ordered HfSe0.5S1.5 in P-3m1, #164, 600 K by r2SCAN+rVV10 -> κ-weighted median phonon group velocity for transport along the most conductive direction 2.4 km s⁻¹, median lifetime of heat-carrying phonons along the direction of highest thermal conductivity 14 ps